{"compound": "monoclinic FeNi3Pd4", "space_group": "C2/m, monoclinic", "method": "r²SCAN", "calculated energy band gap [eV]": 0.00}
{"compound": "tetragonal Ca4Sb2Te", "space_group": "I-42d, tetragonal", "method": "r²SCAN+rVV10", "calculated energy band gap [eV]": 1.57}
{"compound": "orthorhombic NiTe5", "space_group": "Cmmm, orthorhombic", "method": "HSE06", "calculated energy band gap [eV]": 0.00}
{"compound": "monoclinic Ba3FeNb2O9", "space_group": "C2/m, monoclinic", "method": "HSE06", "calculated energy band gap [eV]": 1.89}